{"formula": "V2CrFe3Si2", "sg": "Pn-3m", "xc": "r²SCAN", "formation energy [eV/atom]": -0.33}
{"formula": "LaCo2AlO5", "sg": "P4/n", "xc": "r2SCAN+U", "magnetic moment [μB/atom]": 0.00}
{"formula": "CaCuZnMnSe4", "sg": "I-4", "xc": "r²SCAN", "density [g/cm³]": 4.85, "energy above competing phases [meV/atom]": 150, "cohesive energy [eV/atom]": 3.53, "states at Fermi level [per eV per atom]": 0.24}
{"formula": "Li2MnSiO4", "sg": "Pmn2_1", "xc": "HSE", "formation energy [eV/atom]": -2.49}
{"formula": "VWSi2", "sg": "Pm", "xc": "r²SCAN", "volume [Å³/atom]": 13.5}
{"formula": "Si2BAs", "sg": "Pna2_1", "xc": "r²SCAN", "density [g/cm³]": 3.64, "energy above competing phases [meV/atom]": 19}
{"formula": "CrGa4Ge", "sg": "I4/m", "xc": "r²SCAN", "largest atomic moment [μB]": 2.07, "magnetisation [T]": 0.00, "size of the spin polarisation at Fermi level [%]": 0.00, "lead of parallel spins over the best other order [meV per magnetic atom]": -117}
{"formula": "Mn2InTiTe5", "sg": "P3m1", "xc": "r2SCAN+rVV10", "volume [Å³/atom]": 29.5}
{"formula": "Tl2Se2O7", "sg": "P1", "xc": "r²SCAN", "volume [Å³/atom]": 18.2}
{"formula": "CaCu3HfTc3O12", "sg": "R-3", "case": "transition: Curie", "xc": "HSE06 fit to orders", "Curie-Weiss temperature by the fit to orders in HSE06 [K]": -587}
{"formula": "LiAgTe", "sg": "I-4c2", "case": "treated as non-magnetic", "xc": "r2SCAN+rVV10", "theoretical least direct gap [eV]": 1.19}
{"formula": "B20 NiSi", "sg": "P213", "case": "(210) surface, no spin", "experiment": "NiSi (Pnma): work function = 4.82 eV", "xc": "r²SCAN", "work function [eV]": 4.83}
{"formula": "GaNbWO6", "sg": "Cmmm", "xc": "r²SCAN", "theoretical band gap [eV]": 0.28}
{"formula": "FeSbO3", "sg": "R3m", "xc": "r2SCAN+U+rVV10", "volume [Å³/atom]": 13.0}
{"formula": "MnSnVO6", "sg": "P-31c", "xc": "r2SCAN+U+rVV10", "remark": "the magnetic order is undecided", "magnetic moment [μB/atom]": 0.44}
{"formula": "FeIn2Se3S", "sg": "R-3m", "xc": "r2SCAN+rVV10", "magnetic moment [μB/atom]": 0.00}